DFT results

fluorine incorporated in place of oxygen in an amorphous InGaZnO4 network quenched at 3 kelvin per picosecond, charge -1, as a fluoride ion, with two electrons trapped near it, with F bonded to In at 2.17 Å, Zn at 2.19 Å, Zn at 2.21 Å by r2SCAN meta-GGA (remark: a learned potential made the glass; in a larger cell the conduction band may take its electrons; the ion has left its site, so it's more like an interstitial near a neutral vacancy) → maximum harmonic wavenumber ν̃_max of the defect atoms, host held fixed 346 cm^-1, net atomic charge of that F from Bader analysis -0.81 e
amorphous SiO2 with 4.1 OH groups/nm², O atom (bonded to O and Si of the surface) of adsorbed atomic O, 0.69 nm⁻² coverage by r²SCAN on r²SCAN+rVV10 geometries (remark: one small patch, and a learned potential made the glass; the surface is metastable, as it has a lower form; a bond of the surface opens; less sure, as electrons probably drifted into a level that the hole pulls down) → Bader charge of O with the core hole (hole charge included) -0.46 e, adsorbate Bader electron gain in the core-hole state (overstates charge transfer) 0.65